C24H16F4I2N2 in P-1, +1.2% uniaxial deformation along [010] / vdW-DF-cx (remark: doubtful: the k-points may have missed a band edge, or a crossing of bands) / conduction-band effective mass 8.18 mₑ
Sr3V2Se7 in I4/mmm, at 4.5 GPa / PET-OMat-S (machine-learned potential) / mean atomic volume 23.9 Å³/atom
Al6N3PAs2 in P3m1 / r²SCAN / formation energy per atom -0.74 eV per atom
MnSe in P-3m1 / rev-vdW-DF2 (remark: not the ground state) / electronic density of states near the Fermi level (within about 0.2 eV) 0.807 states/eV per atom / average v_F 2.958 10⁵ m/s / degree of spin polarisation around E_F 24.25 % / VRH shear modulus G 9.64 GPa / Hill-averaged Young's modulus 26.36 GPa / elastic stiffness coefficient c11 70.30 GPa